DFT results

| Formula | Space group | Functional | Result |
|---|---|---|---|
| Rb2Li3F5 | No. 72 | r2SCAN | V_zz at the Rb nucleus 1.78 ×10²¹ V/m²; EFG asymmetry (Rb) 0.54; unsigned quadrupole coupling constant (QCC) of Rb 5.76 MHz; maximum rubidium nuclear quadrupole resonance (NQR) frequency 3.02 MHz |
| Pt5InSb | P4/mmm | r2SCAN | worst-axis ρ_0λ 37.3 ×10⁻¹⁶ Ω m² |
| Gd2TcGa6 | No. 225 | r2SCAN | Re ε_r at 633 nm wavelength 10; Im(ε) at 633 nm 18 |
| RaTl2Po2 | No. 166 | r2SCAN + SOC | r2SCAN+SOC band gap 0.91 eV |
| Rb2HgAuCl6 | C2/m | r2SCAN+rVV10 shifted to the HSE06 gap | index of refraction at 589 nm almost perpendicular to the ab-plane 1.89; real part of the refractive index for E ∥ b at 589 nm 1.92; index of refraction at 10° to the a-axis for a wavelength of 589 nm 1.97 |
| YNi9Cu2 | No. 127 | r2SCAN | average partial charge on yttrium by Bader partitioning 1.77 e; average partial charge on nickel by Bader partitioning -0.20 e; average partial charge on copper by Bader partitioning 0.01 e |
| C22H16Cl2N6O4 | No. 2 | r2SCAN+rVV10 shifted to the HSE06 gap | n(0) 1.83; high-frequency dielectric constant ε_∞ 3.35; n at 589 nm 1.95; long-wavelength refractive-index anisotropy 0.443; Δn at 589 nm 0.502; direct absorption onset at α = 1 μm⁻¹ 2.47 eV |
| AgMnIrO6 | No. 163 | r2SCAN | modulus of the Mn atomic spin moment with SO coupling 2.39 μ_B; modulus of the Ir atomic spin moment with SO coupling 0.59 μ_B; net spin magnetic moment including spin–orbit interaction 1.22 μB per formula unit |